DFT results

the gas-phase reaction Ta(tBu)Cl4 → TaCl4 + tBu was studied in a collision-limit estimate on PBE0-D3(BJ) (remark: not checked against measurements), where its log10 of an upper bound on the high-pressure rate constant in s⁻¹ at 200 °C equals 1.6, its log10 of an upper bound on the high-pressure rate constant in s⁻¹ at 300 °C equals 4.7 and its log10 of an upper bound on the high-pressure rate constant in s⁻¹ at 400 °C equals 6.9.
Within a collision-limit estimate on ωB97M-V//PBE0-D3(BJ), the gas-phase reaction TeCl(NHtBu) → TeCl + NHtBu (remark: not checked against measurements; spin-orbit coupling is treated only roughly) is found to have a log10 of an upper bound on the high-pressure rate constant in s⁻¹ at 200 °C of -5.3, a log10 of an upper bound on the high-pressure rate constant in s⁻¹ at 300 °C of -1.1 and a log10 of an upper bound on the high-pressure rate constant in s⁻¹ at 400 °C of 1.8.
the gas-phase reaction TaEtCl4 → TaCl4 + Et was studied in a collision-limit estimate on ωB97M(2)//PBE0-D3(BJ) (remark: not checked against measurements), where its log10 of an upper bound on the high-pressure rate constant in s⁻¹ at 200 °C equals -4.6, its log10 of an upper bound on the high-pressure rate constant in s⁻¹ at 300 °C equals -0.4 and its log10 of an upper bound on the high-pressure rate constant in s⁻¹ at 400 °C equals 2.6.
Within a collision-limit estimate on ωB97M(2)//PBE0-D3(BJ), the gas-phase reaction InH2Ph → InH2 + Ph (remark: not checked against measurements) is found to have a log10 of an upper bound on the high-pressure rate constant in s⁻¹ at 200 °C of -17.2, a log10 of an upper bound on the high-pressure rate constant in s⁻¹ at 300 °C of -11.0 and a log10 of an upper bound on the high-pressure rate constant in s⁻¹ at 400 °C of -6.7.
Within a collision-limit estimate on ωB97M(2)//PBE0-D3(BJ), the gas-phase reaction TeH(tBu) → TeH + tBu (remark: not checked against measurements; spin-orbit coupling is treated only roughly) is found to have a log10 of an upper bound on the high-pressure rate constant in s⁻¹ at 200 °C of -4.6, a log10 of an upper bound on the high-pressure rate constant in s⁻¹ at 300 °C of -0.6 and a log10 of an upper bound on the high-pressure rate constant in s⁻¹ at 400 °C of 2.1.
the gas-phase reaction TeCl(NiPr2) → TeCl + NiPr2 was studied in a collision-limit estimate on ωB97M(2)//PBE0-D3(BJ) (remark: not checked against measurements; spin-orbit coupling is treated only roughly), where its log10 of an upper bound on the high-pressure rate constant in s⁻¹ at 200 °C equals -3.6, its log10 of an upper bound on the high-pressure rate constant in s⁻¹ at 300 °C equals 0.3 and its log10 of an upper bound on the high-pressure rate constant in s⁻¹ at 400 °C equals 3.0.
the gas-phase reaction CI4 → CI3 + I was studied in a collision-limit estimate on r2SCAN-D4//PBE0-D3(BJ) (remark: not checked against measurements), where its log10 of an upper bound on the high-pressure rate constant in s⁻¹ at 200 °C equals 3.5, its log10 of an upper bound on the high-pressure rate constant in s⁻¹ at 300 °C equals 6.0 and its log10 of an upper bound on the high-pressure rate constant in s⁻¹ at 400 °C equals 7.7.
the gas-phase reaction [AlMe2F]2 → 2 AlMe2F was studied in a collision-limit estimate on PBE0-D3(BJ) (remark: not checked against measurements), where its log10 of an upper bound on the high-pressure rate constant in s⁻¹ at 200 °C equals 0.8, its log10 of an upper bound on the high-pressure rate constant in s⁻¹ at 300 °C equals 4.2 and its log10 of an upper bound on the high-pressure rate constant in s⁻¹ at 400 °C equals 6.6.
the gas-phase reaction ReCl → Re + Cl was studied in a collision-limit estimate on CCSD(T)//PBE0-D3(BJ) (remark: not checked against measurements; a ground state's spin is unsure), where its log10 of an upper bound on the high-pressure rate constant in s⁻¹ at 200 °C equals -16.8, its log10 of an upper bound on the high-pressure rate constant in s⁻¹ at 300 °C equals -11.4 and its log10 of an upper bound on the high-pressure rate constant in s⁻¹ at 400 °C equals -7.5.
the gas-phase reaction AlH2(NEtMe) → AlH2 + NEtMe was studied in a collision-limit estimate on ωB97M-V//PBE0-D3(BJ) (remark: not checked against measurements), where its log10 of an upper bound on the high-pressure rate constant in s⁻¹ at 200 °C equals -25.4, its log10 of an upper bound on the high-pressure rate constant in s⁻¹ at 300 °C equals -17.7 and its log10 of an upper bound on the high-pressure rate constant in s⁻¹ at 400 °C equals -12.3.
Within a collision-limit estimate on ωB97M(2)//PBE0-D3(BJ), the gas-phase reaction [InF]2 → 2 InF (remark: not checked against measurements) is found to have a log10 of an upper bound on the high-pressure rate constant in s⁻¹ at 200 °C of 1.7, a log10 of an upper bound on the high-pressure rate constant in s⁻¹ at 300 °C of 4.2 and a log10 of an upper bound on the high-pressure rate constant in s⁻¹ at 400 °C of 6.0.
Within a collision-limit estimate on CCSD(T)//PBE0-D3(BJ), the gas-phase reaction Hf(NMe2)3(SMe) → Hf(NMe2)3 + SMe (remark: not checked against measurements) is found to have a log10 of an upper bound on the high-pressure rate constant in s⁻¹ at 200 °C of -24.9, a log10 of an upper bound on the high-pressure rate constant in s⁻¹ at 300 °C of -17.3 and a log10 of an upper bound on the high-pressure rate constant in s⁻¹ at 400 °C of -11.9.